{"compound": "NiSb2", "space_group": "Pnnm", "method": "r²SCAN+rVV10", "net spin moment [μ_B/atom]": 0.00}
{"compound": "BaPd2P2", "space_group": "P4/mmm", "system": "(001) surface", "method": "r²SCAN", "WF [eV]": 1.43}
{"compound": "Au6In3Pb", "space_group": "P-3m1", "method": "r²SCAN", "ρ [g/cm3]": 13.02, "E_hull (compound itself excluded from the hull) [meV atom⁻¹]": 28, "cohesive energy E_c [eV atom⁻¹]": 3.22, "D(E_F) [per eV per atom]": 0.33}
{"compound": "SnGa₄Ir₄", "space_group": "P4mm, No. 99", "system": "non-spin-polarized", "method": "r²SCAN", "cell volume per atom [Å3/atom]": 15.3}
{"compound": "LuHSe", "space_group": "P4/nmm", "method": "HSE06", "calculated smallest direct gap [eV]": 0.90}
{"compound": "Ti3CuC2", "space_group": "P63/mmc", "method": "r²SCAN", "cell volume per atom [Å3/atom]": 12.0}
{"compound": "ZnMg₃Na₄H₁₂", "space_group": "P1̄, No. 2", "method": "r²SCAN", "net spin moment [μ_B/atom]": 0.00}
{"compound": "InGeI₃", "space_group": "Pna2₁, No. 33", "method": "r²SCAN+rVV10", "net spin moment [μ_B/atom]": 0.00}